BaSrO4 (C2/m), at 4 GPa; DFT-PBEsol; longest distance from Ba to its first shell of neighbours: 2.680 Å; change in volume: -6.953 %
ordered BaSn0.75Ge2.25 (Cm), ε_[001] = +1.6%, uniaxial; DFT-r2SCAN; longest distance from Ba to its first shell of neighbours: 4.348 Å; mean transverse strain: -0.413 %
Ag2BaSiO3Se (Cmm2), (100)-plane biaxial strain: +1%; DFT-HSE06; longest distance from Ba to its first shell of neighbours: 2.850 Å; strain normal to the (100) plane: -0.816 %
monoclinic BaBiO3 (C2/m), -1.5% biaxial strain in the (001) plane; DFT-r2SCAN; longest distance from Ba to its first shell of neighbours: 2.812 Å; strain normal to the (001) plane: 1.425 %
RuTiBa4O8 (Cmmm), ε_[010] = -1.5%, uniaxial; DFT-HSE06; longest distance from Ba to its first shell of neighbours: 2.859 Å
BaNb2O6 (Pmma); DFT-r2SCAN; longest distance from Ba to its first shell of neighbours: 2.864 Å
Cu2BaO3 (Cmmm), (001)-plane biaxial strain: +1%; DFT-r2SCAN; longest distance from Ba to its first shell of neighbours: 2.814 Å; strain normal to the (001) plane: -0.855 %
Cu6Ba3SiGe2 (C2/m), (001)-plane biaxial strain: +2.25%; DFT-r2SCAN; longest distance from Ba to its first shell of neighbours: 3.750 Å; strain normal to the (001) plane: -0.908 %
BaSr2Hg4 (Immm), -3% biaxial strain in the (001) plane; DFT-r2SCAN; longest distance from Ba to its first shell of neighbours: 3.890 Å; strain normal to the (001) plane: 3.152 %
AuBa (Pnma); DFT-r2SCAN; longest distance from Ba to its first shell of neighbours: 3.448 Å
orthorhombic BaSiO3, under 3 GPa; DFT-r2SCAN; longest distance from Ba to its first shell of neighbours: 3.038 Å; change in volume: -4.529 %
Bi2ZnBa2 (Ibam); DFT-HSE06; longest distance from Ba to its first shell of neighbours: 3.706 Å